Simulation summary

The band of the O-H stretch of weakly hydrogen-bonded OH bonded to Si (the higher in wavenumber of 2 such; 2 modes per cell) at the reacting site before the step Sn-O-H* + HfCl4 → Sn-O-HfCl3* + HCl (earlier: SnCl4 binds at O-H and loses Cl as HCl, then H2O replaces the grafted group's Cl with OH, releasing HCl (three times)) on α-cristobalite SiO2(101) slab bearing 4.9 single silanols (≡Si-OH) per square nanometer of surface (slab model with a cell area of 1.6 nm²) was studied in PBEsol, where its bond length averaged over the stretching bonds equals 0.978 Å.